Simulation summary

We ran DFT-r2SCAN on Pb$_{3}$SnMn$_{2}$ [No. 42] and found that its electronic DOS in a window of about ±0.4 eV centered on the Fermi energy is 0.622 states/eV per atom, its spin polarisation near the Fermi level is -34.44 % and its largest local magnetic moment (spin contribution) is 3.657 μB.

We ran PET-OMat-S (machine-learned potential) on Ag$_{3}$Y$_{2}$La [No. 123] and found that its volume is 25 Å3/atom.

When $\mathrm{Ta_{Ti}}$ in Pt$_{4}$Ti$_{2}$HfSb$_{4}$ [No. 121] (1 in 8) is calculated with WC, the calculated energy separation between the highest filled and lowest empty states is 0.000 eV.

When Ga$_{3}$Al$_{5}$Ge$_{4}$O$_{20}$ [No. 1] is calculated with DFT-r2SCAN, the average distance from Al to its 5 nearest neighbors is 1.873 Å.